compound & system & method & smallest intermolecular Fe–O separation [Å] \\
\hline
solid Fe2(C4H8Se2)(CO)6 (C4H8Se2 has SMILES CC(C[Se-])C[Se-]) & molecular solid, orthorhombic Pnma, 4 formula units per unit cell & rev-vdW-DF2 & 3.68 \\